Within HSE06 on r2SCAN geometries, a Ga atom (bonded to 4 O; 3.13 Å from the defect) at an O vacancy holding two H (charge 0; as two H on metals; the missing O was bonded to 3 In and 1 Ga; nearest metals Ga at 1.9 Å, In at 2.3 Å, In at 2.4 Å, In at 2.8 Å and In at 3.6 Å) in amorphous InGaZnO4 with a low mass density of 5.53 g cm⁻³ (remark: such values missed their lab check; a learned potential made the glass; includes a lasting rearrangement of the glass) is found to have a ⁷¹Ga QCC (C_Q) of -14.8 MHz.